We ran DFT (r2SCAN) on the lanthanum indium tin nitride La4InSnN (Cmcm) and found that its CIELAB lightness is 71, its redness (a*) is 1, its yellowness (b*) is 3 and its CIELAB chroma is 3.
When the lithium chloride LiCl5 (Cm) is calculated with r2SCAN+rVV10, the slope of E_g versus pressure is -154 meV/GPa, the calculated bandgap volume deformation potential α_V is 1.76 eV, the calculated a_V (lowest direct gap) is 1.29 eV and the bulk modulus of elasticity is 11.4 GPa.
We ran r2SCAN+rVV10 on zinc-blende CdTe (F-43m) and found that its average Cd Bader charge is 0.61 e and its average Te Bader charge is -0.61 e.
We ran DFT (r2SCAN) on the protactinium phosphide Pa3P4 (I-43d) and found that its reflectivity for light of wavelength 450 nm is 49 %, its reflectivity for light of wavelength 550 nm is 52 %, its reflectivity for light of wavelength 633 nm is 45 % and its reflectivity for light of wavelength 650 nm is 44 %.
We ran DFT (r2SCAN) on the calcium lead nitride Ca6Pb2N (Fm-3m) and found that its CIELAB lightness is 75, its redness (a*) is -3, its yellowness (b*) is 5 and its CIELAB chroma is 6.
We ran DFT (r2SCAN) on ScIn2 (Cmmm) and found that its formation energy is -0.47 eV atom⁻¹.
When KBa2IO6 (R-3) is calculated with DFT (r2SCAN), the V/N is 16.3 Å3/atom.
We ran DFT (r2SCAN) on the Ca-Au-Bi compound Ca2Au15Bi2 (R-3m) and found that its ε_1 at 633 nm is -11 and its absorptive part ε_2 of the complex permittivity for 633 nm light is 15.
We ran DFT (r2SCAN) on the Ta-Ru-Sn compound Ta5Ru6Sn (P2/m) and found that its formation energy is -0.37 eV atom⁻¹.
When Cs2SeO3 (P-3m1) is calculated with DFT (r2SCAN), the CBM effective mass is 2.80 m_e.
When ThPa3O8 (R-3m) is calculated with hybrid DFT (HSE06), the calculated minimum direct band gap is 1.59 eV.
When the Y-Ti-Ir compound YTiIr2 (Fm-3m) is calculated with DFT (r2SCAN), the occupation n_4d per Y atom is 2.3, the Y 4d-band center vs. E_F (occupied states) is -3.67 eV, the occupation n_3d per Ti atom is 2.7, the Ti 3d-band center vs. E_F (occupied states) is -2.75 eV, the occupation n_5d per Ir atom is 8.0 and the Ir 5d-band center vs. E_F (occupied states) is -3.30 eV.